Calculated properties

According to DFT-r2SCAN, SrCa₈Rh₂ (C2/m) has a first-neighbor distance r(Ca–Rh) of 2.81 Å and a first-neighbor distance r(Sr–Ca) of 3.86 Å.